Computed values

CdCa$_2$O$_3$ (space group C2/m, monoclinic) was studied in r²SCAN+rVV10, where its V/N equals 13.3 Å3/atom.